According to PET-OMAD-S (machine-learned potential), Sn2SiGe3 in Imm2 (remark: without LO-TO splitting) has an ω_max(Γ) of 343 cm⁻¹.

According to Stillinger-Weber (force field), ordered ZnS₀.₄Se₀.₄Te₀.₂ in Imm2, #44 (remark: without LO-TO splitting) has an ω_max(Γ) of 432 cm⁻¹.

According to PBEsol, ordered Ga₀.₅Al₀.₅P₀.₅Sb₀.₅ in R3m, #160 (remark: without LO-TO splitting) has an ω_max(Γ) of 366 cm⁻¹.

At the PET-OMat-S (machine-learned potential) level, FeNi6 in C2/m (remark: without LO-TO splitting) shows an ω_max(Γ) of 285 cm⁻¹.